* Nb3P2 [#127], on the lattice of Nb3B2: r²SCAN density of states within about 0.2 eV of the Fermi level 0.509 states/eV per atom
* CrCu5 [#123]: mBEEF (remark: not the ground state; doubtful) density of states within about 0.2 eV of the Fermi level 0.535 states/eV per atom
* WRu3FeSi5 [#99]: HSE06 density of states within about 0.2 eV of the Fermi level 0.269 states/eV per atom
* NbNi3 [#59], +0.75% shear strain between [010] and [100]: r²SCAN density of states within about 0.2 eV of the Fermi level 0.621 states/eV per atom, energy relative to the unstrained cell 0.131 meV/atom, shear stress 0.447 GPa